At the ωB97X-D3(BJ) level, the Al(CH<sub>3</sub>CH)(C<sub>2</sub>H<sub>5</sub>)<sub>2</sub> + NH<sub>3</sub> abstraction channel of the gas-phase Al(C<sub>2</sub>H<sub>5</sub>)<sub>3</sub> + NH<sub>2</sub> reaction shows an entropy of reaction at 298 K and 1 bar of 7.7 J/(mol K) and a zero-point energy correction to the reaction enthalpy of 7.2 kJ mol⁻¹.
At the binary-encounter-Bethe (BEB) theory on Hartree-Fock orbitals with an ωB97M-V threshold level, gaseous ZnEt(CF3) (name: ethyl(trifluoromethyl)zinc) (remark: this method missed its lab check) shows a maximum total EI cross section of 12.0 Å².
According to harmonic transition-state theory on r²SCAN+rVV10//rev-vdW-DF2, cyclo[C(CHCH<sub>2</sub>)CHCHCHCH]* → cyclo[C(CHCH<sub>2</sub>)CCHCHCH]* + H* on the Al-terminated (100) surface of NiAl (remark: the same calculation in rev-vdW-DF2 missed its lab check on barriers) has a log10 of the forward rate constant in s⁻¹ at 200 °C of -8.7, a log10 of the forward rate constant in s⁻¹ at 300 °C of -4.9, a log10 of the forward rate constant in s⁻¹ at 400 °C of -2.2 and a common logarithm of the rate constant of the back reaction in s⁻¹ per site, at 300 °C and unit coverages of -2.6.
According to r2SCAN, missing O atom with H added, near the boundary of amorphous ZrO<sub>2</sub> on amorphous Al<sub>2</sub>O<sub>3</sub> (within non-crystalline Al<sub>2</sub>O<sub>3</sub>, 0.1 Å from interface no. 1) (remark: one site in one model; the glass itself may hold the carrier; the defect moves or rebonds away from this site; includes a wider rearrangement of the stack; the same calculation in HSE06 missed its lab check) has a (+1/0) charge transition level above the a-ZrO<sub>2</sub> VBM of 3.48 eV.